Calculated properties

Formula & Space group & Functional & Calculated minimum vertical gap between the valence and conduction bands [eV] & Calculated E$_{g}$^SOC [eV] \\
\hline
C$_{10}$H$_{10}$O$_{2}$ & P$\bar{1}$ & HSE06 & 3.14 & 3.11 \\
Co1 Np1 O6 Rb2 & I4/mmm & HSE06 & 2.14 & 2.05 \\